Computed values

reactant complex of the gas-phase oxidative addition Cu(acac) + N2H4 → Cu(acac)(NH2)2, singlet; acac: acetylacetonate
functional: PBE0-D3(BJ)//ωB97X-D3(BJ)
remark: not checked against measurements
enthalpy relative to the separated reactants at 298 K: -121.3 kJ mol⁻¹

product complex (PC) for the ligand exchange HfF4(g) + In(CH3)3(g) → Hf(CH3)F3(g) + In(CH3)2F(g), in the singlet electronic state
functional: ωB97M-V//ωB97X-D3(BJ)
remark: not checked against measurements
enthalpy relative to the separated reactants at 298 K: -76.0 kJ mol⁻¹

product-side complex in the gas-phase protolytic ligand exchange GaF3 + HBr → GaBrF2 + HF, in the singlet electronic state
functional: PBE0-D3(BJ)//ωB97X-D3(BJ)
remark: not checked against measurements
enthalpy relative to the separated reactants at 298 K: -96.5 kJ mol⁻¹

reactant adduct in the vapor-phase protolysis step Ta(CH3)3Cl2 + CH3OH → Ta(CH3O)(CH3)2Cl2 + CH4, in the singlet electronic state
functional: r²SCAN-D4//ωB97X-D3(BJ)
remark: not checked against measurements
enthalpy relative to the separated reactants at 298 K: -29.6 kJ mol⁻¹